tetragonal Cu₁₂NbTi₂ (space group I4/m); PET-OMat-S (machine-learned potential); V/N 13 Å3/atom
monoclinic Zn₄SeTe₂S (space group Cm); PET-OMat-S (machine-learned potential); V/N 26 Å3/atom
orthorhombic GaAl₅Ti₈ (space group Immm); DFT-PBEsol; V/N 16 Å3/atom
orthorhombic K₄Ag₂SbBi (space group Amm2); DFT-r2SCAN; V/N 35 Å3/atom